First-principles data

| Crystal | Case | Method | Remark | Mg 2p3/2 core ionization energy (relative to the vacuum level of the surface with no adsorbate, calibrated using one experimental peak) [eV] |
|---|---|---|---|---|
| bare MgO(100) surface | surface Mg atom (bonded to 5 O, and to F of the adsorbate; level with the adsorbate-free surface's top heavy atom; one of 3 alike) beside intact adsorbed hexafluorobutadiene, at a coverage of 0.71/nm² | r2SCAN ΔSCF on r2SCAN+rVV10 geometries | its lab check passed, but had no case like this; its calibration, in a metal, may not carry over; at best metastable, as a reacted form is lower | 54.06 |